| Crystal | Symmetry | Case | Method | Remark | Result |
|---|---|---|---|---|---|
| cubic ordered AlSb0.125As0.875 | F-43m | Mn_{i}, alloy with ordered site occupancies | HSE06 | a lower state may be missing; this method missed its lab check on levels | emission width at 300 K (hole capture at charge +1) 0.25 eV |
| Dy2O3 (dysprosium sesquioxide) | Ia-3 | Fe substitutional on Dy, lattice site of multiplicity 8 and Wyckoff letter a, bonded to 6 O, bond lengths averaging 2.28 Å | HSE06 | this method missed its lab check on levels | emission width at 300 K (hole capture at charge -1) 0.68 eV |
| 1T-HfS2 | - | Ti_{Hf} | DD-RSH-CAM | this method missed its lab check on levels | emission width at 300 K (hole capture at charge -1) 0.40 eV |
| alpha-Ga2O3 | R-3c | Ba_{Ga} | DD-RSH-CAM | this method missed its lab check on levels | emission width at 300 K (electron capture at charge 0) 0.78 eV |